## zirconium nitride Zr4N3 [C2/m], (001) surface plane, Zr termination above N, Zr and N
DFT-r2SCAN results
surface energy: 2.05 J/m²

## Hf8C4N [R-3m], (0001) surface, ending in half a plane of N over 4 Hf
DFT-r2SCAN results
surface energy: 2.20 J/m²

## Na3VOS3 [Cmc21], (110) surface, ending in NaS over Na
DFT-r2SCAN results
surface energy: 0.31 J/m²

## (100)-oriented selenious anhydride surface [P42/mbc], O termination above SeO2
r2SCAN+rVV10 results
surface energy: 0.45 J/m²

## MnTe2 [Pnnm], (010) surface, ending in Te over Mn
DFT-r2SCAN results
surface energy: 0.33 J/m²

## (10-1)-oriented C3H4KN7O surface [P21], K (out of KH) termination above O, H (out of KH) and HN2
r2SCAN+rVV10 results
surface energy: 0.23 J/m²

## (100)-oriented stannous sulfide surface [P212121], Sn termination above Sn and S
r2SCAN+rVV10 results
surface energy: 0.37 J/m²

## scandium oxide Sc4O5 [I4/m], (101) surface plane, O termination above Sc, O and Sc
DFT-r2SCAN results
surface energy: 1.50 J/m²